Computed values

## CdPb₃SSe₃ (Imm2)
HSE06 results
remark: doubtful
mean electron effective mass: 0.19 m_e

## Bi₄Ca₄O₈ICl₃ (Cm)
r²SCAN results
mean electron effective mass: 0.75 m_e